Compound	Symmetry	Case	Functional	Result	experiment
SrBa₂TeO₆	R-3	-	DFT (r2SCAN)	density ρ 6.13 g/cm³; energy relative to competing phases -45 meV per atom; cohesive energy Ec 5.08 eV atom⁻¹	-
NaSmSe2	R-3m	-	r²SCAN+rVV10	density ρ 5.26 g/cm³; energy relative to competing phases -115 meV per atom	-
NiGaF6	R-3	-	DFT (r2SCAN)	density ρ 4.43 g/cm³; energy relative to competing phases 49 meV per atom; cohesive energy Ec 3.97 eV atom⁻¹	-
SrCu2Ga3	Cmcm	-	r²SCAN+rVV10	density ρ 6.66 g/cm³; energy relative to competing phases -2 meV per atom; cohesive energy Ec 3.59 eV atom⁻¹; density of states at the Fermi energy 0.18 per eV per atom	-
Y5BSe4	I4/m	-	r²SCAN+rVV10	density ρ 5.57 g/cm³; energy relative to competing phases 15 meV per atom; cohesive energy Ec 5.69 eV atom⁻¹; density of states at the Fermi energy 0.30 per eV per atom	-
Mn5Sn7	I4mm	-	DFT (r2SCAN)	density ρ 7.20 g/cm³; energy relative to competing phases 79 meV per atom; cohesive energy Ec 3.21 eV atom⁻¹; density of states at the Fermi energy 0.50 per eV per atom	-
Bi₄SrO₈	P-1	-	DFT (r2SCAN)	density ρ 7.27 g/cm³; energy relative to competing phases 157 meV per atom; cohesive energy Ec 3.97 eV atom⁻¹	-
HoFe2Ge2	I4/mmm	-	DFT (r2SCAN)	density ρ 8.49 g/cm³; energy relative to competing phases -32 meV per atom; density of states at the Fermi energy 0.31 per eV per atom	-
ZrGe₂O₆	P4₂/mnm	-	DFT (r2SCAN)	density ρ 5.85 g/cm³; energy relative to competing phases 124 meV per atom; cohesive energy Ec 5.74 eV atom⁻¹	-
SmTiGe	P4/nmm	-	DFT (r2SCAN)	density ρ 6.81 g/cm³; density of states at the Fermi energy 0.61 per eV per atom	-
HgTl₂SiSe₄	I-42m	-	DFT (r2SCAN)	density ρ 7.14 g/cm³; energy relative to competing phases 9 meV per atom; cohesive energy Ec 2.91 eV atom⁻¹	density 7.39 g/cm³ (tetragonal, X-ray density)
Ir₇Cr₃	C2/m	non-spin-polarized	DFT (r2SCAN)	density ρ 18.59 g/cm³; cohesive energy Ec 6.12 eV atom⁻¹; density of states at the Fermi energy 0.965 per eV per atom	-
NbHf₃O	Pm-3m	-	DFT (r2SCAN)	density ρ 12.24 g/cm³; energy relative to competing phases 80 meV per atom; cohesive energy Ec 6.81 eV atom⁻¹; density of states at the Fermi energy 0.48 per eV per atom	-
Ga3AlN4	Pm	-	DFT (r2SCAN)	density ρ 5.45 g/cm³; energy relative to competing phases 4 meV per atom; cohesive energy Ec 4.80 eV atom⁻¹	-
SnBeSb₂	I-42d	non-spin-polarized	r²SCAN+rVV10	density ρ 5.54 g/cm³; cohesive energy Ec 3.26 eV atom⁻¹	-
MnGe7As8Te20	P1	-	r²SCAN+rVV10	density ρ 6.24 g/cm³; energy relative to competing phases 28 meV per atom; cohesive energy Ec 2.99 eV atom⁻¹	-